Calculated properties

According to r²SCAN on HSE06 geometries, the complex formed by a calcium-for-aluminum substitution and a germanium-for-aluminum substitution in aluminum nitride (AlN) (charge -1, spin 1/2, about C1 symmetry, nucleus: Al with 4 N at 1.88 to 1.90 Å, 5.15 Å from the atom with the most spin) (remark: this charge is never the stable one) has a quadrupole coupling constant CQ(²⁷Al) of 1.85 MHz and a N↑ − N↓ in the atom's Voronoi cell of 0.004 electrons.